Simulation summary

| crystal | case | functional | result |
|---|---|---|---|
| gaseous SbI3⁻ | doublet, anion of: antimony triiodide | ωB97X-D3(BJ) | Hirshfeld charge on the Sb atom 0.13 e; least positive Hirshfeld charge on one I atom -0.46 e; most positive Hirshfeld charge on one I atom -0.22 e; Hirshfeld spin population on the Sb atom 0.78; lowest Hirshfeld spin population on one I atom 0.07; highest Hirshfeld spin population on one I atom 0.08 |
| the reaction BHOC(CF3)(CHC(CF3)(O))* → BOC(CF3)(CHC(CF3)(O))* + H* on Rh(111) | - | harmonic transition-state theory on RPBE//rev-vdW-DF2 | log10 of the backward rate constant in s⁻¹ (300 °C, per site at unit coverages) 12.2 |